First-principles data

1. La₂PdCu₄Ge₃ (P4̄m2, tetragonal): DFT (r2SCAN) electric field gradient Vzz at La -2.99 ×10²¹ V/m², (Vxx − Vyy)/Vzz at the La site 0.78, La quadrupolar coupling constant CQ (absolute value) 14.9 MHz, maximum lanthanum nuclear quadrupole resonance (NQR) frequency 2.99 MHz, electric field gradient Vzz at Pd 10.1 ×10²¹ V/m², (Vxx − Vyy)/Vzz at the Pd site 0.00
2. Fe₂Al (Cmcm, orthorhombic): DFT (r2SCAN) reflectance (λ = 450 nm) 47 %, reflectance (λ = 550 nm) 50 %, reflectance (λ = 633 nm) 53 %, reflectance (λ = 650 nm) 55 %
3. C₃H₉Cl₄SSb (C2/c, monoclinic): r2SCAN+rVV10 bulk modulus B0 14 GPa
4. Sr₄Au₃Zn (Pmm2, orthorhombic): DFT (r2SCAN) Im ε_inter at ħω = 3 eV 5.0, Im ε_inter at ħω = 5 eV 4.1